Compound	System	Theory	Remark	Result
methylated a-SiO2 representing SiOCH, with surface densities of 2.8 nm⁻² for Si-CH3 and 1.4 nm⁻² for OH	reaction tBuCOOH → O2CtBu* + H* (by O-H scission, opening one of the surface's Si-O bonds; tBuCOOH = pivalic acid), surface cell area 1.45 nm²	r²SCAN+rVV10	one patch of a glass that a learned potential made; the slab may have a lower form	transition-state Bader charge of the reacting Si atom 3.23 e; transition-state Bader charge of the reacting H atom 0.67 e
β-Si3N4(0001) with 6.0 NH2 and 6.0 NH per nm²	etch step (*N)2(*NH)Si(OCH3) + HF(g) → (*N)2SiF(OCH3)···*NH2 (HF adding across the Si-N back bond (to *NH)), 1.50 nm² cell	r²SCAN+rVV10	charges from the smooth valence density	transition-state Bader charge q of the reacting silicon atom 3.11 e; transition-state Bader charge q of the reacting nitrogen atom -1.86 e; transition-state Bader charge q of the reacting fluorine atom -0.84 e; transition-state Bader charge q of the reacting hydrogen atom 0.54 e